r²SCAN run on Y17MnGa5HfO36(010) slab (Cm) finished: surface energy per unit area = 1.90 J/m2
r²SCAN run on Sr5Ru8O24(O2)2(001) slab (P-1) finished: surface energy per unit area = 0.34 J/m2
r2SCAN+D4 run on Li2BiAsS4 (P21), (120) surface finished: surface energy per unit area = 0.39 J/m2
r²SCAN run on NdBeB2ON3(0001) slab (P31c) (remark: may be polar) finished: surface energy per unit area = 1.23 J/m2
r²SCAN run on MgAl3SnN5(101) slab (C2221) finished: surface energy per unit area = 2.15 J/m2
r²SCAN run on BaUO4(010) slab (Pbcm) finished: surface energy per unit area = 0.87 J/m2
r²SCAN run on Hf2ZrTa2FeOs6Ir3Al5(1-21) slab (P1), without spin polarization (remark: may be polar) finished: surface energy per unit area = 2.81 J/m2
r²SCAN run on wurtz-stannite Ag2CdSiS4(120) slab finished: surface energy per unit area = 0.26 J/m2
r²SCAN run on ScTaC(011) slab (Imma) finished: surface energy per unit area = 2.25 J/m2
r²SCAN run on BeZnGe2As4(211) slab (P-42c) finished: surface energy per unit area = 0.86 J/m2
r²SCAN run on BaCeO3(010) slab (Pnma) finished: surface energy per unit area = 0.91 J/m2
r²SCAN run on TiO2 (P21/m), (10-1) surface finished: surface energy per unit area = 0.50 J/m2; vs measured: TiO2 (rutile, P42/mnm): mean surface energy = 2.2 J/m² (calorimetry)